When a Ga atom (with a share of the trapped electrons; neighbours O at 1.87, 1.87 and 1.92 Å; nearest metal In at 2.61 Å; 1.47 Å from the defect) at an O vacancy (charge 0; the missing O was bonded to 1 In, 1 Ga and 1 Zn; nearest metals Ga at 1.5 Å, Zn at 1.8 Å, In at 1.8 Å, In at 3.4 Å and Zn at 3.4 Å) in a-InGaZnO4 model prepared by cooling at 3 K/ps is calculated with r²SCAN ΔSCF (remark: not checked against measurements; a learned potential made the glass), the XPS chemical shift ΔE_b of the Ga 2p level relative to its mean in the defect-free film is -0.17 eV.